DFT results

According to r²SCAN molecular dynamics, the recoil ejection of Ge from the surface of H-terminated Ge(111) (one H per surface Ge atom) (one trajectory following a 11.12 eV push of Ge directly away from the surface along its normal, 4 Ge-Ge bonds holding it, 2.34 Å beneath the uppermost atom, 1.25 nm² cell at 0 K) has a kinetic energy of the germanium atom's motion normal to the surface at 80.44 fs into the trajectory of 3.73 eV, a kinetic energy of the germanium atom's motion normal to the surface at 98.04 fs into the trajectory of 2.47 eV, a kinetic energy of the germanium atom's motion normal to the surface at 117.84 fs into the trajectory of 1.66 eV, a kinetic energy of the germanium atom's motion normal to the surface at 144.24 fs into the trajectory of 1.14 eV and a kinetic energy of the germanium atom's motion normal to the surface at 177.24 fs into the trajectory of 0.80 eV.